bare Mo(110), surface Mo atom (bonded to 10 Mo, and to F of the adsorbate; 0.1 Å above the adsorbate-free surface's top heavy atom) beside intact adsorbed CH3F, coverage 0.89 per nm² / RPBE ΔSCF on r2SCAN+rVV10 geometries (remark: its lab check passed, but had no case like this) / Mo 3d5/2 binding energy (referenced to the Fermi level, calibrated to one measured line): 227.80 eV / XPS chemical shift of Mo 3d5/2 from the substrate component: -0.10 eV
bare θ-TaN(0001), ending in Ta, Mo atom (in Cl2Mo; bonded to 2 Cl, and to 3 Ta of the surface) of reacted MoCl5 (split into Cl2Mo (on Ta) and 3 × Cl (on Ta)), adsorbate coverage of 1.12 per nm² / RPBE ΔSCF on r2SCAN+rVV10 geometries (remark: its lab check passed, but had no case like this; the surface is metastable, as it has a lower form; its calibration, in a metal, may not carry over; other products may be lower; less sure for a transition metal in a compound) / Mo 3d5/2 binding energy (referenced to the Fermi level, calibrated to one measured line): 227.24 eV